Compound & System & Functional & Remark & Alloy formation energy referenced to the corresponding InTe and InS sheets [meV per atom] \\
\hline
In$_2$TeS & atomically thin sheet & LDA & doubtful: it includes the strain energy of another functional's geometry & 11.20 \\